First-principles data

r²SCAN predicts that NdFeSi (space group P4/nmm) has a field gradient Vzz (Fe) of -0.76 ×10²¹ V/m², a field gradient's asymmetry (Fe) of 0.05, a field gradient Vzz (Si) of 0.88 ×10²¹ V/m² and a field gradient's asymmetry (Si) of 0.18.